Simulation summary

Cd$_2$S$_2$SnTe [I4/mmm, #139] by LDA (remark: doubtful: it includes the strain energy of another functional's geometry) → ΔE$_f$ -0.41 eV/atom
Pb4ZnS5 [R-3m] by GGA-PBEsol → ΔE$_f$ -0.51 eV/atom
Sb$_2$U [Pa$\bar{3}$, #205] by HSE (remark: doubtful: it includes the strain energy of another functional's geometry) → ΔE$_f$ -0.22 eV/atom; vs measured: Sb2U (P4/nmm): formation enthalpy -41.5 kcal/mol (298.15 K)
IrRuSr [Imma, #74] by LDA (remark: doubtful: it includes the strain energy of another functional's geometry) → ΔE$_f$ 0.03 eV/atom
C$_2$GaGeV$_4$ [P$\bar{6}$m2, #187] by r²SCAN → ΔE$_f$ -0.59 eV/atom
CoScZn [Imma, #74] by SevenNet-0 (machine-learned potential) → ΔE$_f$ -0.34 eV/atom
Hf$_3$Rh$_6$TiY$_2$ [I4mm, #107] by r²SCAN → ΔE$_f$ -0.91 eV/atom
FeCo6Pd [Pmm2] by RPA@PBEsol (remark: doubtful: it includes the strain energy of another functional's geometry) → ΔE$_f$ 0.00 eV/atom